V4W3Cr (P4/mmm), neutral V vacancy (14-fold site), 32-atom cell, from the pure elements / r²SCAN / defect formation enthalpy ΔH_f: 4.15 eV
FeCr2O4 (Cmcm), neutral Cr vacancy, 42-atom cell, from the pure elements / r2SCAN+rVV10 (remark: doubtful: it includes the strain energy of another functional's geometry) / defect formation enthalpy ΔH_f: 1.59 eV
orthorhombic CdCa2As2 (Cmc21), neutral arsenic-site vacancy (V_As) (6-fold site), 30-atom supercell, referenced to the pure elements / GGA-PBEsol (remark: doubtful) / defect formation enthalpy ΔH_f: 2.34 eV
monoclinic Cu2Sc6O (P21/c), neutral hydrogen at an interstitial site (H_i), 36-atom supercell, referenced to the pure elements / r2SCAN+D3(BJ) / defect formation enthalpy ΔH_f: -0.67 eV
triclinic PdBaI4O12 (P1), neutral oxygen-site vacancy (V_O) (site 9 of 12), 36-atom supercell, referenced to the pure elements / HSE / defect formation enthalpy ΔH_f: 1.43 eV
triclinic Cu7Pt3 (P-1), neutral copper-site vacancy (V_Cu) (site 1 of 4), in the platinum-rich limit, using a cell of 30 atoms / MACE-MPA-0 (machine-learned potential) / defect formation enthalpy ΔH_f: 1.07 eV
hexagonal CaSb (P63/mmc), neutral calcium-on-antimony antisite defect (Ca_Sb), in the antimony-rich limit, using a cell of 32 atoms / PET-OMat-S+D3(BJ) (machine-learned potential) / defect formation enthalpy ΔH_f: 2.97 eV
tetragonal Sn3InTe4 (P4/mmm), neutral indium-site vacancy (V_In), 32-atom supercell, referenced to the pure elements / MACE-MPA-0 (machine-learned potential) / defect formation enthalpy ΔH_f: 0.51 eV
Cd6SSe2Te3 (P-4m2), neutral Se vacancy, 24-atom cell, from the pure elements / PET-OMat-S (machine-learned potential) / defect formation enthalpy ΔH_f: 2.25 eV
hexagonal AlFe6Ge (P-6m2), neutral aluminum-on-iron antisite defect (Al_Fe) (site 2 of 2), 24-atom supercell, referenced to the pure elements / OFR2 (remark: doubtful: it includes the strain energy of another functional's geometry) / defect formation enthalpy ΔH_f: -0.13 eV
tetragonal Zn8Ir4Ca (I4/mmm), neutral zinc-site vacancy (V_Zn) (next to 4 Ir and 6 Zn), 26-atom supercell, referenced to the pure elements / HSE (remark: doubtful: it includes the strain energy of another functional's geometry) / defect formation enthalpy ΔH_f: 2.06 eV
monoclinic Ge2Si3C3 (Pm), neutral silicon-on-germanium antisite defect (Si_Ge) (site 2 of 2), 32-atom supercell, referenced to the pure elements / GGA-PBEsol / defect formation enthalpy ΔH_f: -0.28 eV
monoclinic Pd2CaP2 (P2/m), neutral boron at an interstitial site (B_i), 30-atom supercell, referenced to the pure elements / MS1 (remark: doubtful: it includes the strain energy of another functional's geometry) / defect formation enthalpy ΔH_f: 2.12 eV
orthorhombic Cu2Sr3Ge3 (Cmcm), neutral strontium-site vacancy (V_Sr) (9-fold site), 32-atom supercell, referenced to the pure elements / optPBE-vdW (remark: doubtful: it includes the strain energy of another functional's geometry) / defect formation enthalpy ΔH_f: 2.57 eV
tetragonal Zn5Cu4Ta (P4/mmm), neutral copper-on-zinc antisite defect (Cu_Zn) (site 1 of 3), 40-atom supercell, referenced to the pure elements / r2SCAN+SOC (remark: doubtful: it includes the strain energy of another functional's geometry) / defect formation enthalpy ΔH_f: 0.19 eV
tetragonal Ru3NbSi2 (P4/mmm), neutral niobium-on-ruthenium antisite defect (Nb_Ru) (13-fold site), 24-atom supercell, referenced to the pure elements / r²SCAN / defect formation enthalpy ΔH_f: 1.49 eV
CdGa2SiO6 (P-3m1), neutral Cd-on-Ga antisite, 40-atom cell, from the pure elements / MACE-MPA-0 (machine-learned potential) / defect formation enthalpy ΔH_f: 3.56 eV
tetragonal ZnLa4Mg (P4/mmm), neutral magnesium-on-zinc antisite defect (Mg_Zn), 24-atom supercell, referenced to the pure elements / HSE (remark: doubtful: it includes the strain energy of another functional's geometry) / defect formation enthalpy ΔH_f: 0.49 eV
tetragonal In3Rh4Mg (I4/mmm), neutral magnesium-on-indium antisite defect (Mg_In) (site 1 of 2), 32-atom supercell, referenced to the pure elements / LDA (remark: doubtful: it includes the strain energy of another functional's geometry) / defect formation enthalpy ΔH_f: 0.10 eV
Ga8As7Sb (P3m1), neutral As interstitial, 48-atom cell, from the pure elements / PET-OMat-S (machine-learned potential) / defect formation enthalpy ΔH_f: 2.42 eV
hexagonal Al5InCaBa4 (P-6m2), neutral barium-site vacancy (V_Ba) (14-fold site), 44-atom supercell, referenced to the pure elements / SevenNet-l3i5 (machine-learned potential) / defect formation enthalpy ΔH_f: 1.19 eV
tetragonal In4PAsSb2 (I-42m), neutral native arsenic interstitial (As_i), 32-atom supercell, referenced to the pure elements / GGA-PBEsol (remark: doubtful: it includes the strain energy of another functional's geometry) / defect formation enthalpy ΔH_f: 1.96 eV
orthorhombic AuFr4Cl3 (Cmmm), neutral chlorine-on-gold antisite defect (Cl_Au), 32-atom supercell, referenced to the pure elements / GGA-PBEsol / defect formation enthalpy ΔH_f: -3.76 eV
tetragonal Sr2Cs2PAs (P4mm), neutral phosphorus-on-arsenic antisite defect (P_As), 24-atom supercell, referenced to the pure elements / GGA-PBEsol / defect formation enthalpy ΔH_f: 0.19 eV